a free-standing (001) film of 5 cation layers cut from monoclinic (P21/c) ZrO2 (bare) was studied in LDA on r2SCAN+rVV10 geometries (remark: not checked against measurements), where its surface energy (mean of both faces) equals 1.83 J/m², its energy measured from that of the bulk P21/c monoclinic structure equals 614.0 meV per cation and its magnitude of the vacuum-level step across the film equals 0.02 eV. an unsupported (-101) nanosheet comprising 8 cationic layers of m-Hf0.5Zr0.5O2 (P21/c) (Hf and Zr in alternate planes, with 3 × (O replaced by NH) on each face per 35 Å² cell) was studied in HSE06 on r2SCAN+rVV10 geometries (remark: not checked against measurements), where its surface energy (mean of both faces, relative to the crystal and free NH3 and H2O at 0 K) equals 2.67 J/m², its formation energy relative to bulk monoclinic P21/c and gas-phase NH3 and H2O at 0 K equals 730.7 meV per cation and its E_sub per O replaced by NH (referenced to the clean slab, NH3 consumed, H2O formed, negative if favored) equals 0.920 eV. Within LDA on r2SCAN+rVV10 geometries, a free-standing HfO2 slab (parent phase: polar orthorhombic Pca21, orientation: (010), cation layers: 6) (polar axis c, with 1 HF taken up on each face per 26 Å² cell) (remark: not checked against measurements) is found to have a surface energy (mean of both faces, relative to the crystal and free HF at 0 K) of 0.52 J/m², a ΔE vs. bulk m-phase (P21/c) and free HF at 0 K of 190.9 meV per cation, a total energy of the corresponding bulk phase relative to the bulk m-phase (P21/c) of 48.6 meV per cation and an average adsorption energy E_ads per HF molecule, referenced to the clean slab (negative if favourable) of -2.647 eV. Within r2SCAN on r2SCAN+rVV10 geometries, a free-standing (110) film of 7 cation layers cut from zinc blende (F-43m) GaN (indexed on a 4.5 × 4.5 × 4.5 Å cell, bare) (remark: not checked against measurements) is found to have a surface energy (mean of both faces) of 2.03 J/m², a total energy with respect to the bulk wurtzite structure (space group P63mc) of 532.3 meV per cation, an energy of the crystal that it was cut from relative to the bulk wurtzite (P63mc) phase of 13.8 meV per cation and a magnitude of the vacuum-level step across the film of 0.00 eV. I41/amd TiO2 (anatase) as a freestanding (112) slab 6 cation layers thick (with 1 HF taken up on each face per 29 Å² cell) was studied in r2SCAN+rVV10 (remark: not checked against measurements), where its surface energy (mean of both faces, relative to the crystal and free HF at 0 K) equals 0.23 J/m² and its average adsorption energy E_ads per HF molecule, referenced to the clean slab (negative if favourable) equals -1.728 eV. a (10-11)-oriented WAl5 surface (No. 182) (outer planes as cut: W/Al/Al/Al at depths of 0.0/0.3/0.6/1.0 Å) was studied in RPBE//rev-vdW-DF2 (remark: not checked against measurements), where its surface energy (at mid-range chemical potentials) equals 2.08 J/m².